Simulation summary

formula; symmetry; system; functional; remark; E_rel (reference: R-3m ordering, 0% unlike pairs) [meV per atom]
BiSbTe3; R-3m; R-3m order with 33% unlike pairs; r2SCAN+D3(BJ); doubtful: it includes the strain energy of another functional's geometry; 1.023